Calculated properties

cubic CoSi2 (space group Fm-3m, No. 225), randomly placed Ga atoms on Si sites, 4% of Si sites, equivalent to 2.9 per 100 total lattice sites
functional: PBEsol
density ρ: 5.22 g/cc
volume dilatation referred to a perfect lattice of as many sites (uncertain by no less than 0.5 percentage points): 0.6 %

solid Fe(C7H9O2)3 (C7H9O2 has SMILES CC(=O)C1=C([O-])CCC1), hypothetical P21/c molecular crystal with 4 formula units in the primitive cell, packing taken from the Al analog
functional: rev-vdW-DF2
density ρ: 1.492 g/cc
length of the crystallographic unique axis: 15.537 Å

solid La(C17H29)2(BH4) (C17H29 has SMILES CC(C)(C)c1cc(C(C)(C)C)[c-](C(C)(C)C)c1), hypothetical C2/c molecular crystal with 2 formula units in the primitive cell, packing taken from the Dy analog
functional: rev-vdW-DF2
density ρ: 1.253 g/cc
length of the crystallographic unique axis: 15.968 Å

solid Cd(tmeda)(C8H4F3O2S)2 (C8H4F3O2S has SMILES O=C(C=C([O-])C(F)(F)F)c1cccs1), molecular crystal, space group P21/c, 4 formula units per primitive cell
functional: rev-vdW-DF2
density ρ: 1.704 g/cc
length of the crystallographic unique axis: 8.103 Å